DFT results

With PBEsol, we obtain for NaLaTi2O6 (sodium lanthanum titanate) (space group #121) (-2.25% uniaxial deformation along [001]) a unit cell dimension a of 5.443 Å, a lattice parameter c of 7.621 Å, a ρ of 5.202 g cm⁻³, a mean nearest-neighbour distance of 2.039 Å, a min. Ti–1NN distance of 1.905 Å and a maximum distance from Ti to its first-shell neighbors of 1.956 Å.

With PBEsol, we obtain for Ta3Ni2Si (space group #227) (pressurized to 10 GPa) a unit cell dimension a of 10.92 Å, a ρ of 14.05 g cm⁻³, a mean nearest-neighbour distance of 2.485 Å, a min. Ni–1NN distance of 2.357 Å, a maximum distance from Ni to its first-shell neighbors of 2.695 Å and a ΔV/V_0 of -4.014 %.

Calculations on TaSbO5 (space group I4mm) with r2SCAN yield a unit cell dimension a of 5.287 Å, a lattice parameter c of 9.229 Å, a ρ of 4.926 g cm⁻³, a mean nearest-neighbour distance of 1.895 Å, a min. Sb–1NN distance of 1.911 Å and a maximum distance from Sb to its first-shell neighbors of 1.915 Å.

With PBEsol, we obtain for ordered In0.5Al0.5P0.5Sb0.5 (space group #25) a unit cell dimension a of 4.205 Å, a b of 4.274 Å, a lattice parameter c of 6.004 Å, a ρ of 4.532 g cm⁻³, a mean nearest-neighbour distance of 2.522 Å and a min. Al–1NN distance of 2.437 Å.

With PBE, we obtain for Ga5AlP6 (space group #156) a unit cell dimension a of 3.883 Å, a lattice parameter c of 19.19 Å, a ρ of 3.722 g cm⁻³, a mean nearest-neighbour distance of 2.382 Å, a min. Ga–1NN distance of 2.382 Å and a maximum distance from Ga to its first-shell neighbors of 2.394 Å.

When unstrained YCu4Al8 (Mn12Th type, I4/mmm) is measured, a = 8.748, c = 5.146 Å. Calculations on YCu4Al8 (space group #139) (-1.5% uniaxial deformation along [110]) with PBE yield a unit cell dimension a of 8.779 Å, a lattice parameter c of 5.171 Å, a ρ of 4.658 g cm⁻³, a mean nearest-neighbour distance of 2.631 Å, a min. Al–1NN distance of 2.555 Å and a maximum distance from Al to its first-shell neighbors of 3.207 Å.

With PBEsol, we obtain for TiGeO4 (space group #14) (-3% uniaxial deformation along [100]) a unit cell dimension a of 5.223 Å, a b of 4.574 Å, a lattice parameter c of 5.313 Å, a ρ of 5.210 g cm⁻³, a mean nearest-neighbour distance of 1.892 Å and a min. O–1NN distance of 1.868 Å.

Calculations on HfMoPt8 (space group #2) (+2.4% uniaxial deformation along [001]) with PBEsol yield a unit cell dimension a of 4.805 Å, a b of 4.816 Å, a lattice parameter c of 7.539 Å, a ρ of 19.70 g cm⁻³, a mean nearest-neighbour distance of 2.738 Å and a min. Mo–1NN distance of 2.748 Å.

With PBE, we obtain for Ni2GaBi (space group #31) (-0.75% uniaxial deformation along [001]) a unit cell dimension a of 4.063 Å, a b of 6.258 Å, a lattice parameter c of 5.133 Å, a ρ of 10.08 g cm⁻³, a mean nearest-neighbour distance of 2.538 Å and a min. Bi–1NN distance of 2.745 Å.

Calculations on YGaAlN3 (space group #8) (Cm chemical order, 57% hetero-pairs) with PBE yield a unit cell dimension a of 5.860 Å, a b of 10.26 Å, a lattice parameter c of 5.230 Å, a ρ of 4.809 g cm⁻³ and a mean nearest-neighbour distance of 1.982 Å.

With PBE, we obtain for CuIn2Se3Br (space group #1) (+2% uniaxial deformation along [100]) a unit cell dimension a of 5.983 Å, a b of 5.944 Å, a lattice parameter c of 7.106 Å, a ρ of 4.876 g cm⁻³, a mean nearest-neighbour distance of 2.500 Å and a min. Br–1NN distance of 2.745 Å.

In the lab, unstrained CuS (covellite, P63/mmc) shows a density of 4.8 g/cm³. Calculations on CuS (space group P42/mmc) (-1% uniaxial strain along [110]) with PBE yield a unit cell dimension a of 3.499 Å, a lattice parameter c of 6.001 Å, a ρ of 4.323 g cm⁻³, a mean nearest-neighbour distance of 2.305 Å, a min. Cu–1NN distance of 2.305 Å and a maximum distance from Cu to its first-shell neighbors of 2.305 Å.